Calculated properties

| Crystal | Symmetry | System | Theory | Remark | Result |
|---|---|---|---|---|---|
| aqueous Si-N bond cleavage of SiF2-NH in the SiF2NH(SiH2NH) ring (silicon nitride cluster model) by HF with H3O⁺ | - | extra explicit H2O: 3, etchant: 1 mol/L, preassociated, mechanism: associative | DLPNO-CCSD(T)/CBS//B3LYP-D4 plus ωB97M-V/SMD solvation | this method missed its lab check; in ωB97M-V/SMD it lies below a neighboring minimum, so is no barrier from that side | relative Gibbs energy of TS1 (Si-F bond forming and H transfer, 25 °C, separated reactants taken as zero) 27.2 kJ/mol |
| BN | F-43m, No. 216 | H_i defect, total spin moment of 1 μB in the 0 charge state and 0 μB in the -1 charge state, with a metastable structure in the 0 charge state | HISS | from an extrapolated curve; such barriers missed their lab check, and real ones can be far lower | classical barrier for hole capture at charge state -1 (configuration-coordinate diagram) 1.40 eV |
| TaN | Fm-3m | free-standing 1.91 nm thick (111) film, 15 atomic layers, both faces Ta-terminated | PBEsol + non-self-consistent spin-orbit coupling on rescaled r²SCAN geometries | - | N(E_F) 0.424 states/(eV atom) |
| adsorbate-free Al(111) | - | surface Al atom (bonded to 9 Al, and to C of the adsorbate; 0.1 Å above the adsorbate-free surface's top heavy atom) beside reacted Mo(CO)6 (split into C6MoO5 (on Al) and O (on Al)), coverage = 0.91/nm2 | r²SCAN ΔSCF on r²SCAN+rVV10 geometries | its lab check passed, but had no case like this; other products may be lower | Al 2p3/2 binding energy (referenced to the Fermi level, calibrated to one measured line) 72.41 eV; Al 2p3/2 chemical shift referenced to the substrate's own Al 2p3/2 line -0.24 eV; initial-state contribution to the Al 2p3/2 core-level shift relative to the substrate peak -0.39 eV; final-state term of ΔE_B(Al 2p3/2) relative to the substrate peak 0.15 eV |
| individual Zr atom on the (110) surface of Rh | - | - | r²SCAN+rVV10 | this method missed its lab check on barriers; the adatom is metastable, as it's lower once it enters or rearranges the surface; the slab's magnetism may be an artefact | hopping barrier along the easiest diffusion direction 0.186 eV; adatom migration barrier for hopping in the second most favorable direction 1.479 eV; exchange-mechanism migration barrier of the adatom at the surface 0.336 eV |
| adsorbate-free Cu(111) | - | O atom (bonded to C and Ge) of intact adsorbed Ge(OMe)4, coverage = 1.14/nm2 | r²SCAN ΔSCF on r²SCAN+rVV10 geometries | not checked against measurements; at best metastable, as a reacted form is lower; the hole is probably overscreened in this small cell | core-level O 1s binding-energy shift (relative to O bonded to C and Ge in gaseous Ge(OMe)4, after adding the adsorbate-free surface's work function) -1.92 eV; final-state (screening) part of the O 1s shift (relative to O bonded to C and Ge in gaseous Ge(OMe)4, after adding the adsorbate-free surface's work function) -2.02 eV |
| Ge-Se bond breaking by HCl(aq) in GeSe modeled as a GeH2(OH)-SeGeH3 cluster | - | extra explicit H2O: 3, etchant: 1 mol/L, preassociated, mechanism: associative | ωB97M-V/SMD//B3LYP-D4 | this method missed its lab check | electronic energy of the pre-reaction complex with respect to the separated reactants -44.6 kJ/mol; electronic energy of the intermediate adduct with respect to the isolated reactants -12.1 kJ/mol; electronic energy of TS2 (Ge-Se bond cleavage) relative to the separated reactants 0.6 kJ/mol; E_elec(PC) rel. to isolated reactants -16.3 kJ/mol |
| (101) surface of α-cristobalite SiO2 with 4.9 Q³ silanols per nm² | - | reaction O-Sc(C5H5)2* + H2O → O-Sc(C5H5)(OH)* + CpH (co-reactant's ligand exchange; following O-H* + ScCp3 → O-Sc(C5H5)2* + CpH; the grafted Sc is bonded to one O and one OH of the surface), slab area 1.63 nm² per cell | r²SCAN+rVV10 | not checked against measurements | reaction energy from separated reactants to separated products 0.37 eV; final-state energy with the by-product desorbed, referenced to the isolated reactants (best site found) -0.41 eV; energy of the adsorbed products relative to the separated reactants, prior to desorption -0.54 eV; energy required to desorb the gaseous product 0.91 eV |
| a-Ga-Zn-O (cation ratio Ga:Zn = 2:1) | - | Zn atom (bonded to 4 O and 1 H; to 4 O without the defect; 1.87 Å from the defect) at an O vacancy with one H 2.5 Å away (charge -1; as H on metal; the missing O was bonded to 2 Ga and 2 Zn; the metals nearest to the vacant site are Zn at 1.6 Å, Ga at 2.1 Å, Ga at 2.2 Å, Zn at 2.4 Å and Ga at 3.6 Å) | DFT-r2SCAN | such values missed their lab check; a learned potential made the glass; metals trap two of the electrons | QCC C_Q for Zn-67 -14.6 MHz; EFG asymmetry parameter η 0.70 |
| monoclinic Ga2O3 | - | Sb_Ga defect, Ga site, CN = 6 (O), d_avg = 2.00 Å, M = 1 μB (q = +1), 0 μB (q = 0) | DFT-HSE06 | one charge is never the lowest (negative U) | total mass-weighted distortion ΔQ (+1/0) 2.25 amu^½ Å; largest shift in atomic position between the relaxed +1 and 0 charge states 0.21 Å |
| beta-SiC | - | Cr_i defect, defect conc. 1E20/cm3, q = +1, 5 unpaired e⁻, excl. free-carrier scattering | PBEsol (partly with r²SCAN force constants) + T-matrix and Boltzmann transport | the same calculation in r2SCAN missed its lab check on dopants that give free carriers; the defect's scattering is probably a little low; leaves out scattering by the defect's spin or reorientation; may not be converged in the phonon mesh | k_L (T = 200 K) 308 W/mK; k_L (T = 400 K) 160 W/mK; k_L (T = 600 K) 114 W/mK |
| the reaction Ru(cymene)(tmm)* → Ru(cyclo[C(CH(CH3)2)CHCHC(CH2)CHCH])(tmm)* + H* on Ru(0001) precovered with 5.0 O per nm² | - | 1.59 nm² cell, cymene: p-cymene, tmm: trimethylenemethane | RPBE//rev-vdW-DF2 | the reactant is unbound in this method, so this means little | energy barrier for the surface reaction from the adsorbed initial state 0.62 eV |
| ordered Hf0.5Zr0.5O2 | P-1, No. 2 | Sr_Zr defect, ordered phase of the alloy | DFT-r2SCAN | - | d_NN(Sr–O) at q = 0 2.28 Å; displacement of Sr from the lattice site in charge state 0 0.19 Å; d_NN(Sr–O) at q = -1 2.28 Å; displacement of Sr from the lattice site in charge state -1 0.16 Å |
| the reaction TaI2* → TaI* + I* on Al-terminated Al3Ta(110) precovered with 17.2 Al per nm² | - | 1.4 nm² cell | rev-vdW-DF2 | this method missed its lab check on clean surfaces' barriers; the surface itself rearranges; an adsorbed state may be short-lived; the products may have a lower form, or attract; the top lies below the separated reactants or products | reverse E_a relative to isolated adsorbed products -0.10 eV |
| the sixth transition state in the aqueous cleavage of the Si-O bond of Si(NH2)3-OSiH3 (a cluster model of silicon oxynitride) by H2PO4⁻ | - | 3 further explicit waters, etchant at 1 mol/L, associative path; at this point: Si-O breaks and H transfer | B3LYP-D4/C-PCM | - | Si–O distance to the leaving group 2.537 Å; imaginary frequency (absolute value) 60 1/cm |
| substitution of Si by Ag at the coincidence interface formed by the Si-terminated (111) surface of CoSi2 and the (0001) surface of β-Si3N4 | - | solute replacing the most open Si atom, one per 0.49 nm², 4:1 surface-cell coincidence, 0° rotation, strain on Si3N4 -1.2% and -1.2% | DFT-r2SCAN | not checked against measurements; an idealized interface, with no sites tried inside the Si3N4; depends on the coverage, as the cell is narrow | solute segregation energy, referenced to a substitutional site in bulk CoSi2 (negative values favour segregation) -0.24 eV |